crystal  symmetry  method  remark  result
orthorhombic Cu3MnS4  Pmn21, No. 31  r²SCAN  -  magnetization 0.16 T; spin polarization at E_F 92 %
monoclinic SrAlSn3  C2/m, No. 12  r²SCAN  -  electronic density of states N(E_F) with SO coupling 0.37 per eV per atom
hexagonal YNi2Zn3  P6/mmm, No. 191  r²SCAN  -  calculated band-gap energy 0.00 eV
orthorhombic SrCaMnSe3  Cmcm, No. 63  r2SCAN+rVV10  elastically unstable  density ρ 4.45 g/cm^3
triclinic C26H32N2  P-1, No. 2  r2SCAN+rVV10  -  C 2p electron count per atom (filled states) 2.8; DOS-weighted average of E − E_VBM over occupied C 2p states -5.31 eV; H 1s electron count per atom (filled states) 0.7; DOS-weighted average of E − E_VBM over occupied H 1s states -5.57 eV; N 2p electron count per atom (filled states) 3.4; DOS-weighted average of E − E_VBM over occupied N 2p states -4.02 eV
rhombohedral Rb2KAg3P2  R-3m, No. 166  r2SCAN+rVV10 shifted to the HSE06 gap  -  RI (long-wavelength limit) 2.63; electronic part of the relative permittivity (ε_el) 6.90; index of refraction at 589 nm 3.29; birefringence Δn at long wavelengths 0.138; double refraction for 589 nm light 0.623; energy at which direct absorption first reaches 1 per micrometre 2.03 eV
orthorhombic LaRh5Sn2  Immm, No. 71  r²SCAN  -  E_form -0.43 eV/atom
orthorhombic BiRu2O7  I212121, No. 24  r²SCAN  -  nearest-neighbour Ru–O distance 1.86 Å; nearest-neighbour Bi–O distance 2.09 Å